DFT results

A defect pair of Cl on the O site and interstitial O (Cl_O–O_i) in monoclinic ZrO2 (space group #14) (O site (3 × Zr, 2.05–2.16 Å), q = -1) was studied in r²SCAN (remark: such values missed their lab check), where its initial-state O 1s core-level shift ΔEB with respect to the perfect crystal for the atom at 1.4 Å from the defect centre equals -0.88 eV, its initial-state O 1s core-level shift ΔEB with respect to the perfect crystal for the atom at 2.5 Å from the defect centre equals -0.24 eV, its initial-state O 1s core-level shift ΔEB with respect to the perfect crystal for the atom at 2.6 Å from the defect centre equals -0.02 eV, its initial-state O 1s core-level shift ΔEB with respect to the perfect crystal for the atom at 2.9 Å from the defect centre equals -0.07 eV, its O 1s binding energy shift from the defect-free crystal in the initial-state approximation, for one atom 3.1 Å from the defect centre (lower value of 2 site types at this distance) equals -0.37 eV and its initial-state ΔEB(O 1s) w.r.t. perfect crystal (one atom at r = 3.1 Å from defect center, higher-valued of 2 site types at this r) equals -0.26 eV.

A defect pair of As on the Si site and S on the O site (AsSi–SO) in α-quartz SiO2 (q = +1) was studied in r²SCAN (remark: such values missed their lab check), where its initial-state O 1s core-level shift ΔEB with respect to the perfect crystal for the atom at 2.2 Å from the defect centre equals 2.13 eV, its initial-state O 1s core-level shift ΔEB with respect to the perfect crystal for the atom at 2.3 Å from the defect centre equals 2.23 eV, its initial-state O 1s core-level shift ΔEB with respect to the perfect crystal for the atom at 2.4 Å from the defect centre equals 2.36 eV, its initial-state Si 2p core-level shift ΔEB with respect to the perfect crystal for the atom at 2.7 Å from the defect centre equals 1.23 eV, its initial-state O 1s core-level shift ΔEB with respect to the perfect crystal for the atom at 3.1 Å from the defect centre equals 0.99 eV and its initial-state Si 2p core-level shift ΔEB with respect to the perfect crystal for the atom at 3.2 Å from the defect centre equals 1.17 eV.

F on O's site next to Mg on Al's site in α-Al2O3 (space group R-3c) (charge 0) was studied in r²SCAN (remark: such values missed their lab check), where its O 1s binding energy shift from the defect-free crystal in the initial-state approximation, for one atom 2.2 Å from the defect centre (lower value of 2 site types at this distance) equals -0.48 eV, its initial-state ΔEB(O 1s) w.r.t. perfect crystal (one atom at r = 2.2 Å from defect center, higher-valued of 2 site types at this r) equals -0.31 eV, its initial-state O 1s core-level shift ΔEB with respect to the perfect crystal for the atom at 2.3 Å from the defect centre equals -0.60 eV, its initial-state O 1s core-level shift ΔEB with respect to the perfect crystal for the atom at 2.4 Å from the defect centre equals -0.61 eV, its initial-state O 1s core-level shift ΔEB with respect to the perfect crystal for the atom at 2.7 Å from the defect centre equals 0.31 eV and its initial-state O 1s core-level shift ΔEB with respect to the perfect crystal for the atom at 2.9 Å from the defect centre equals 0.13 eV.

Mg on Hf's site in monoclinic HfO2 (space group P21/c) (charge -2) was studied in r²SCAN (remark: such values missed their lab check), where its initial-state O 1s core-level shift ΔEB with respect to the perfect crystal for the atom at 2.0 Å from the defect centre equals -0.97 eV, its O 1s binding energy shift from the defect-free crystal in the initial-state approximation, for one atom 2.1 Å from the defect centre (lower value of 2 site types at this distance) equals -1.01 eV, its initial-state ΔEB(O 1s) w.r.t. perfect crystal (one atom at r = 2.1 Å from defect center, higher-valued of 2 site types at this r) equals -0.91 eV, its initial-state O 1s core-level shift ΔEB with respect to the perfect crystal for the atom at 2.2 Å from the defect centre equals -0.87 eV, its O 1s binding energy shift from the defect-free crystal in the initial-state approximation, for one atom 2.3 Å from the defect centre (lower value of 2 site types at this distance) equals -0.92 eV and its initial-state ΔEB(O 1s) w.r.t. perfect crystal (one atom at r = 2.3 Å from defect center, higher-valued of 2 site types at this r) equals -0.72 eV.

Within r²SCAN, a defect pair of F on the O site and Si on the In site (FO–SiIn) in c-In2O3 (In site (6 × O, 2.13–2.23 Å), q = +2) (remark: such values missed their lab check) is found to have an initial-state O 1s core-level shift ΔEB with respect to the perfect crystal for the atom at 3.4 Å from the defect centre of 0.86 eV, an initial-state O 1s core-level shift ΔEB with respect to the perfect crystal for the atom at 3.5 Å from the defect centre of 0.81 eV, an initial-state O 1s core-level shift ΔEB with respect to the perfect crystal for the atom at 3.8 Å from the defect centre of 0.52 eV, an initial-state O 1s core-level shift ΔEB with respect to the perfect crystal for the atom at 4.0 Å from the defect centre of 0.58 eV and an initial-state O 1s core-level shift ΔEB with respect to the perfect crystal for the atom at 4.1 Å from the defect centre of 0.51 eV.

Within r²SCAN, N on O's site next to Sb on Sn's site in rutile SnO2 (space group P42/mnm) (charge 0) (remark: such values missed their lab check) is found to have a mean initial-state O 1s binding energy shift of 2 atoms at 3.9 Å from the defect centre, relative to the pristine crystal of -0.15 eV.

A defect pair of Ga on the Hf site and an O-site vacancy (GaHf–VO) in ordered Hf0.5Zr0.5O2 (space group #7) (ferroelectric orthorhombic phase with alternating (001) planes of Hf and Zr, q = +1, at the O site neighboring 2 Hf at 2.04–2.14 Å and 1 Zr at 2.17 Å) was studied in r²SCAN (remark: such values missed their lab check), where its O 1s binding energy shift from the defect-free crystal in the initial-state approximation, for one atom 4.0 Å from the defect centre (lower value of 2 site types at this distance) equals 0.14 eV, its initial-state ΔEB(O 1s) w.r.t. perfect crystal (one atom at r = 4.0 Å from defect center, higher-valued of 2 site types at this r) equals 0.31 eV and its initial-state O 1s core-level shift ΔEB with respect to the perfect crystal for the atom at 5.0 Å from the defect centre equals 0.51 eV.

Within r²SCAN, a defect pair of a H interstitial and a H interstitial (H_i–H_i) in B4 ZnO (q = 0) (remark: such values missed their lab check) is found to have a mean initial-state O 1s binding energy shift of 3 atoms at 2.3 Å from the defect centre, relative to the pristine crystal of -0.08 eV and a mean initial-state O 1s binding energy shift of 3 atoms at 2.4 Å from the defect centre, relative to the pristine crystal of -0.12 eV.

A defect pair of C on the O site and an O-site vacancy (CO–VO) in β-Ga2O3 (charge state -2, at two O sites coordinated by 3 Ga at 1.84–1.94 Å and 4 Ga at 1.87–2.07 Å, respectively) was studied in r²SCAN (remark: such values missed their lab check), where its mean initial-state O 1s binding energy shift of 2 atoms at 2.5 Å from the defect centre, relative to the pristine crystal equals -1.04 eV, its initial-state O 1s core-level shift ΔEB with respect to the perfect crystal for the atom at 2.6 Å from the defect centre equals -0.79 eV, its initial-state O 1s core-level shift ΔEB with respect to the perfect crystal for the atom at 3.0 Å from the defect centre equals -0.37 eV, its initial-state O 1s core-level shift ΔEB with respect to the perfect crystal for the atom at 3.2 Å from the defect centre equals -1.12 eV, its O 1s binding energy shift from the defect-free crystal in the initial-state approximation, for one atom 3.8 Å from the defect centre (lower value of 2 site types at this distance) equals -0.83 eV and its initial-state ΔEB(O 1s) w.r.t. perfect crystal (one atom at r = 3.8 Å from defect center, higher-valued of 2 site types at this r) equals -0.64 eV.

Within r²SCAN, interstitial In (In_i) in ZnGaInO4 (space group #10) (Ga/Zn row ordering, q = +3, In site with 6 In–O bonds of 2.17–2.23 Å) (remark: such values missed their lab check) is found to have a mean initial-state O 1s binding energy shift of 2 atoms at 2.1 Å from the defect centre, relative to the pristine crystal of 1.36 eV, a mean initial-state O 1s binding energy shift of 2 atoms at 2.3 Å from the defect centre, relative to the pristine crystal of 1.01 eV, a mean initial-state O 1s binding energy shift of 2 atoms at 2.4 Å from the defect centre, relative to the pristine crystal of 1.00 eV, a mean initial-state O 1s binding energy shift of 2 atoms at 3.2 Å from the defect centre, relative to the pristine crystal of 1.38 eV, a mean initial-state O 1s binding energy shift of 2 atoms at 4.7 Å from the defect centre, relative to the pristine crystal of 1.13 eV and a mean initial-state O 1s binding energy shift of 2 atoms at 4.8 Å from the defect centre, relative to the pristine crystal of 1.08 eV.

Within r²SCAN, a defect pair of N on the O site and a H interstitial (N_O–H_i) in cuprite (Cu2O) (q = 0) (remark: such values missed their lab check) is found to have an initial-state O 1s core-level shift ΔEB with respect to the perfect crystal for the atom at 2.9 Å from the defect centre of 0.03 eV, a mean initial-state O 1s binding energy shift of 2 atoms at 3.5 Å from the defect centre, relative to the pristine crystal of -0.09 eV and an initial-state O 1s core-level shift ΔEB with respect to the perfect crystal for the atom at 3.6 Å from the defect centre of 0.06 eV.

Sn on the La site (SnLa) in hexagonal La2O3 (space group #164) (q = -1) was studied in r²SCAN (remark: such values missed their lab check), where its initial-state O 1s core-level shift ΔEB with respect to the perfect crystal for the atom at 2.2 Å from the defect centre equals 0.07 eV, its mean initial-state O 1s binding energy shift of 3 atoms at 2.3 Å from the defect centre, relative to the pristine crystal equals -0.05 eV, its initial-state O 1s core-level shift ΔEB with respect to the perfect crystal for the atom at 3.1 Å from the defect centre equals -0.34 eV, its mean initial-state O 1s binding energy shift of 2 atoms at 3.2 Å from the defect centre, relative to the pristine crystal equals -0.33 eV, its initial-state O 1s core-level shift ΔEB with respect to the perfect crystal for the atom at 3.8 Å from the defect centre equals -0.09 eV and its initial-state O 1s core-level shift ΔEB with respect to the perfect crystal for the atom at 5.5 Å from the defect centre equals -0.13 eV.